Simulation summary

- gaseous SiCl(OSiH3)⁻, doublet, anion of: chloro(siloxo)silicon: ωB97X-D3(BJ) q$_{Hirshfeld}$(central Si) -0.23 e, Cl partial atomic charge (Hirshfeld) -0.34 e, Hirshfeld charge on the siloxo ligand -0.43 e, Hirshfeld spin population on the central Si atom 0.83, Hirshfeld spin on Cl 0.07, Hirshfeld spin population on the siloxo ligand 0.10